Calculated properties

* Bi2InSbS6 (Cm, #8): PBE+D3(BJ) (remark: doubtful: the cell and its end members may not have kept one structure) formation energy referenced to the Cm phases of BiSbS3 and BiInS3 -11.71 meV atom⁻¹